Calculated properties

compound & case & functional & remark & result \\
\hline
free pair of neutral phosphorus and arsenic atoms & lowest-energy electronic solution found, vs. two non-interacting atoms & scalar-relativistic PBE0 & not checked against measurements & interaction potential at an internuclear distance of 0.2 Å 9351.7 eV; interaction potential at an internuclear distance of 0.25 Å 5824.8 eV; interaction potential at an internuclear distance of 0.3 Å 3771.7 eV; interaction potential at an internuclear distance of 0.35 Å 2550.9 eV; interaction potential at an internuclear distance of 0.4 Å 1800.6 eV; interaction potential at an internuclear distance of 0.45 Å 1320.4 eV \\
an N vacancy near the interface of Al2O3 on GaN(0001) & 6.1 Å into the GaN from interface 2, the N face, (000-1), of GaN against Al2O3, at a site bonded to 4 Ga & TASK & one site in one model; shallow levels aren't counted & most stable defect charge state with the Fermi energy at the valence-band maximum of GaN 3 e; thermodynamically stable charge state at E_F = E_CBM in GaN -1 e \\